Within DFT-HSE06, AlCo2Si2 (P-3m1) ((10-10) plane strained biaxially by -0.75%) is found to have a minimum optical phonon frequency ω_min at the Γ point (imaginary modes negative) of 234.1 1/cm.